r²SCAN+rVV10 run on Rh(111) on CaMoO₄(112) (remark: this method failed a lab check: a work of adhesion's change between two substrates) finished: work of separation = 0.92 J/m², work of adhesion (at most twice the metal's surface energy) = 0.92 J/m², contact angle = 131 degrees
r²SCAN+rVV10 run on Nb(110) on HfO2(110) (polar orthorhombic hafnia structure) (remark: this method failed a lab check: a work of adhesion's change between two substrates) finished: work of separation = 2.13 J/m², work of adhesion (at most twice the metal's surface energy) = 2.13 J/m², contact angle = 98 degrees
r²SCAN+rVV10 run on R-3m Sb(0001) on P63/mmc Mo2GaC(0001) finished: work of separation = 2.25 J/m², shortest distance across = 2.67 Å, contact potential = -0.73 eV
r²SCAN+rVV10 run on RuGe(110) (P2₁3)/Sc₂O₃(110) (Ia-3) finished: work of separation = 1.41 J/m², shortest distance across = 1.82 Å, interface dipole = 2.42 eV
r²SCAN+rVV10 run on La₂Hf₂O₇(110) (Fd-3m)/ThO₂(110) (Fm-3m) finished: work of separation = 1.65 J/m², shortest distance across = 2.08 Å, interface dipole = 0.64 eV
r²SCAN+rVV10 run on Cu(111) on Zr-ended Zr₂SnC(0001) finished: work of separation = 3.89 J/m², work of adhesion (at most twice the metal's surface energy) = 3.71 J/m², contact angle = 0 degrees, spacing = 2.38 Å
r²SCAN+rVV10 run on Ir(111) on Nb₂O₅(100) (remark: this method failed a lab check: a work of adhesion's change between two substrates) finished: work of separation = 1.12 J/m², work of adhesion (at most twice the metal's surface energy) = 1.12 J/m², contact angle = 128 degrees
r²SCAN+rVV10 run on Pmmn Ag3Sn(001) on P-3m1 HfS2(0001) (remark: this method failed a lab check: work of separation) finished: work of separation = 0.50 J/m²